Computed values

| formula | case | functional | remark | ¹⁷O QCC (C_Q) [MHz] |
|---|---|---|---|---|
| a-InZnO (In:Zn = 5:1) | O atom (bonded to 3 In and 1 Zn at 2.04 to 2.19 Å), defect-free, quenched sample 4 | HSE06 on r2SCAN geometries | such values missed their lab check; a learned potential made the glass | 2.38 |